Calculated properties

r2SCAN-D4//ωB97X-D3(BJ) gives the gas-phase dissociative electron attachment e⁻ + MgCp(SiH3) → MgCp + SiH3⁻ (remark: not checked against measurements) a thermochemical onset at 0 K of 1.15 eV.
r2SCAN+rVV10 predicts that the band of the bend of OH bonded to Ga and In (the highest in wavenumber of 4 such; one mode per cell) at the reacting site after the step O-H* + WF6 → O-WF5* + HF on amorphous InGaZnO$_{4}$ slab bearing 6.9 OH per square nanometer of surface (1.2 nm² per periodic cell) (remark: such values missed their lab check in r2SCAN+rVV10; one small patch, and a learned potential made the glass; the product may have lower forms) has a harmonic wavenumber of 1111 cm-1 and a harmonic wavenumber ν̃ of the deuterated analogue (D instead of H) of 814 cm-1.
r²SCAN predicts that an O atom (bonded to 3 Ga; 2.82 Å from the defect) at an O vacancy holding one H (charge -1; as H on metal; the missing O was bonded to 2 Ga and 1 Zn; nearest metals Ga at 1.6 Å, Zn at 1.8 Å, Ga at 3.1 Å, Zn at 3.4 Å and Ga at 3.5 Å) in amorphous oxide of Ga and Zn in the atomic ratio 2:1 (remark: such values missed their lab check; a learned potential made the glass; metals trap two of the electrons) has a ¹⁷O NMR quadrupolar coupling parameter C_Q of 4.66 MHz and a η$_{Q}$ of 0.49.
PBEsol ΔSCF on r2SCAN+rVV10 geometries predicts that a Cl atom (in Cl5H5HfN3Si2; bonded to Si; Cl-Si 2.35 Å) of the adsorbed product of the step Hf-N-H* + Si2Cl6 → Hf-N-Si(SiCl3)Cl2* + HCl (earlier: HfCl4 binds at N-H and loses Cl as HCl, then NH3 replaces the grafted group's Cl with NH2, releasing HCl (three times); SiCl3 = trichlorosilyl) on β-Si$_{3}$N$_{4}$(0001) slab terminated by 6.0 NH$_{2}$ and 6.0 NH per square nanometer of surface (at a coverage of 0.67/nm²) (remark: its lab check passed, but had no case like this; the product may have lower forms) has a Cl 2p3/2 core ionization energy (relative to the vacuum level of the surface with no adsorbate, calibrated using one experimental peak) of 201.34 eV.
harmonic transition-state theory on r2SCAN+rVV10//rev-vdW-DF2 gives the reaction Co(tmeda)Cl2* → Co(CH3N(CH3)CH2CHN(CH3)CH3)Cl2* + H* on Si-terminated CoSi2(111) (tmeda: tetramethylethylenediamine) (remark: the same calculation in rev-vdW-DF2 missed its lab check on barriers; the barrier may be far too high, as the path may not begin at the reactant's lowest pose; only an estimate, as no saddle converged) a decadic logarithm of the forward rate coefficient in s⁻¹ at 200 °C of -1.6, a decadic logarithm of the forward rate coefficient in s⁻¹ at 300 °C of 0.9, a decadic logarithm of the forward rate coefficient in s⁻¹ at 400 °C of 2.7 and a log10 of the fraction of gas-phase collisions with the surface that lead to reaction at 300 °C of 0.0.
r²SCAN gives Zr on Si's site next to a vacancy of O in α-quartz SiO2 (P3221) (net spin 1 μB at charge +1 and 0 μB at charge 0) (remark: one charge is never the lowest (negative U); such values missed their lab check) an energy released on relaxing charge state +1 from the equilibrium geometry of charge state 0 to its own of 1.35 eV, a mean number of phonons emitted (Huang–Rhys factor) on relaxing in charge state +1 from the charge 0 geometry of 30, an accepting-mode phonon energy ħΩ for charge state +1, along the +1/0 configuration coordinate of 37 meV, an energy released on relaxing charge state 0 from the equilibrium geometry of charge state +1 to its own of 1.51 eV, a mean number of phonons emitted (Huang–Rhys factor) on relaxing in charge state 0 from the charge +1 geometry of 28 and an accepting-mode phonon energy ħΩ for charge state 0, along the +1/0 configuration coordinate of 46 meV.
RPBE//r2SCAN+rVV10 predicts that the reaction HCl(g) → HCl(surface, split or whole) on H-terminated Ge(100)-(2×1), one H per dimer atom, with 1.6 HCl per nm² adsorbed (1.28 nm² slab cell) (remark: r2SCAN+rVV10 missed its lab check on metals; a rebuilt layer, which a real surface needn't reach) has a coverage-averaged reaction energy, 0 → this coverage of -0.26 eV and an incremental reaction energy, averaged from 0.8 per nm² up to this coverage of -0.30 eV.
RPBE on r2SCAN geometries predicts that the point defect $\mathrm{Y_{Al}}$ in AlNTi$_{2}$ (P6$_{3}$/mmc, #194) (remark: not checked against measurements) has a defect formation energy of dissolved Y, chemical potentials fixed by bulk Y and bulk Al of 2.10 eV.